AlGaN2 (No. 156), -2.4% uniaxial strain along [0001] by GGA-PBEsol -> computed bandgap 2.9 eV